Calculated properties

* HfSbTe (space group Immm, No. 71), (1 0 0) slab, thickness t = 9.6 Å: GGA-PBEsol work function 4.24 eV
* WMoVSe₆, Mo_{Se}⁰ (next to 2 Mo and 1 W) in a sheet, 27-atom host supercell: GGA-PBEsol (remark: doubtful) work function 4.69 eV
* Sc4Pd2AuGa (space group R-3m), (10-10) surface, 4.0 Å film: HSE work function 3.21 eV
* NbCo (space group Pnma, No. 62), (0 0 1) slab, thickness t = 7.5 Å: HSE work function 4.07 eV
* YbMgGe (space group Pnma, No. 62), (1 0 0) slab, thickness t = 14.4 Å: GGA-PBEsol work function 2.37 eV
* TiCu₃O₄ (space group Cm, No. 8), (0 1 0) slab, thickness t = 7.3 Å: r²SCAN work function 5.59 eV
* strontium cobalt tungstate (Sr₂CoWO₆) (space group I4/m, No. 87), (1 0 0) slab, thickness t = 11.0 Å: GGA-PBEsol (remark: not the ground state) work function 4.28 eV
* Hf₄ZrC₂N₃ (space group I4mm, No. 107), (1 1 0) slab, thickness t = 9.1 Å: HSE work function 2.42 eV
* CoFe (space group Pm-3m), (110) surface, 7.9 Å film: TM work function 5.00 eV
* Ba₃Cu₂Si₄ (space group C2/m, No. 12), (1 1 0) slab, thickness t = 7.7 Å: WC work function 2.96 eV
* Ti₅In (space group Amm2, No. 38), (0 1 0) slab, thickness t = 4.4 Å: DFT-LDA work function 3.52 eV
* Zr4GeC2S (space group P-6m2), (11-20) surface, 8.4 Å film: WC work function 2.83 eV
* Co₂Ni₃As₂, film with its surfaces parallel to the (010) planes, ~11 Å thick, indexed on the ordered crystal's axes: r²SCAN (remark: doubtful: the cell isn't fully relaxed) work function 4.10 eV
* TaPd₂ (space group I4/mmm, No. 139), (0 0 1) slab, thickness t = 8.4 Å: HSEsol work function 5.38 eV
* SrCa₂MgAu₄ (space group R3̄m, No. 166), (101̄0) slab, thickness t = 4.3 Å: r²SCAN work function 2.57 eV
* Ca2Pd6Sb (space group C2/m), (100) surface, 4.7 Å film: HSE work function 3.92 eV